DFT results

compound & system & theory & remark & log10 of the uptake rate on TiN(100) over that on SiO2 (150 °C) & log10 of the uptake rate on TiN(100) over that on SiO2 (250 °C) & log10 of the uptake rate on TiN(100) over that on SiO2 (350 °C) \\
\hline
TiN(100) (bare) versus OH-terminated a-SiO2 at 4.1 per nm² & initial uptake of tetrakis(dimethylamido)molybdenum after the inhibitor butanethiol (100 Pa; a full layer wherever it stays), under 10 Pa of precursor & transition-state theory on optB88-vdW//r2SCAN+rVV10 (no better than guessing on published processes) & r2SCAN+rVV10 missed its lab check on sticking probabilities; first steps on ideal surfaces, not a film's selectivity; one patch of a glass that a learned potential made; the slab has a lower form; this approach missed its lab check on selectivity; uptake on SiO2 may be too high; uptake on TiN(100) may be too low & -78.4 & -65.5 & -56.6 \\